Simulation summary

At the LDA level, few-layer WSe₂ (N = 6) with AbA BcB AbA CaC AbA BcB stacking (bottom-up stacking notation, uppercase anions) (remark: not checked against measurements) shows an electrostatic potential offset of layer 2 relative to layer 1 (averaged over each layer's atoms, layers labelled from the bottom) of -49.7 mV, an electrostatic potential offset of layer 3 relative to layer 2 (averaged over each layer's atoms, layers labelled from the bottom) of 62.6 mV, an electrostatic potential offset of layer 4 relative to layer 3 (averaged over each layer's atoms, layers labelled from the bottom) of 63.5 mV, an electrostatic potential offset of layer 5 relative to layer 4 (averaged over each layer's atoms, layers labelled from the bottom) of -63.7 mV and an electrostatic potential offset of layer 6 relative to layer 5 (averaged over each layer's atoms, layers labelled from the bottom) of -78.2 mV.